Simulation summary

HSEsol predicts that the (11-20) surface of LaY4Se5 [R-3m] (8.1 Å film) has a work function of 2.78 eV.
GGA-PBEsol predicts that the (001) surface of Pt8PdCu2 [C2/m] (11.8 Å film) has a work function of 5.26 eV.
GGA-PBEsol predicts that the (0 1 0) face of Al₃CuSc₂YGe₂ [Amm2] (11.8 Å film) has a work function of 3.50 eV.
Experiment gives W (Im-3m) a work function of 5.14 eV (single crystal, (110) face, 298 K). HSE predicts that the (1 1 0) face of wolfram (W) [Pm-3n] (4.4 Å film) has a work function of 4.58 eV.
r2SCAN+D3(BJ)-ATM gives the (1 0 0) face of Ru₅Ta₂As [Pbam] (5.4 Å film) a work function of 4.23 eV.
GGA-PBEsol gives a thin (110)-oriented layer of Zn₂Ag₈Sc (about 8 Å thick (on the ordered crystal's own axes), with Au for the outermost Ag) a work function of 4.60 eV.
r²SCAN gives the (0 1 0) face of Au₂Ca₃Sr₄ [C2/m] (6.2 Å film) a work function of 2.67 eV.
DFT-LDA predicts that a thin (100)-oriented layer of NiNbAs (about 9 Å thick, with Ge for the outermost As) has a work function of 4.76 eV.
HSE gives the (1 1 0) face of Al₂Ru₃W [P4/mmm] (8.5 Å film) a work function of 4.93 eV.
r²SCAN gives the (11-20) face of AuV₄AsN₂ [P-6m2] (4.5 Å film) a work function of 4.39 eV.
BEEF-vdW predicts that the (1 0 1) face of SnV [I4/mmm] (12.4 Å film) has a work function of 3.96 eV.
SCAN+rVV10 gives the (1 0 0) face of GaIr₂CaSi [P4/nmm] (8.2 Å film) a work function of 4.29 eV.
GGA-PBEsol gives the (1 0 0) face of SnRu₂Mg₂ [P4/mbm] (13.2 Å film) a work function of 3.91 eV.
HSE12s predicts that the (1 0 0) face of Bi₂Se₂Te [Immm] (6.4 Å film) (remark: doubtful) has a work function of 5.46 eV.
GGA-PBEsol gives the (1 0 0) face of ZnFe₈ [I4/mmm] (8.4 Å film) a work function of 4.21 eV.
GGA-PBEsol gives the (100) surface of YCoRuGe2 [I-4m2] (8.1 Å film) a work function of 4.44 eV.
GGA-PBEsol predicts that the (0 0 1) face of InScLa [P4/nmm] (7.8 Å film) has a work function of 2.70 eV.
GGA-PBEsol predicts that the (0 0 1) face of dicobalt carbide (Co₂C) [Pnnm] (5.7 Å film) has a work function of 5.07 eV.
SOGGA gives the (10-10) face of Zr₆CN₂ [P-31m] (4.9 Å film) a work function of 3.07 eV.
HSE predicts that the (1 0 0) face of BiZrY [I4/mmm] (4.3 Å film) has a work function of 3.61 eV.
r²SCAN predicts that the (1 0 0) face of GaSrN [P4/nmm] (7.5 Å film) has a work function of 2.27 eV.
HISS+SOC predicts that the (1 0 0) face of Sn₂Pd₂Ba [P4/nmm] (9.5 Å film) has a work function of 3.79 eV.
HSE predicts that the (10-10) surface of IrPtTe6 [R-3] (9.4 Å film) has a work function of 4.89 eV.
optPBE-vdW gives the (11-20) face of NiPd₂Ge₄ [R-3m] (9.6 Å film) a work function of 4.79 eV.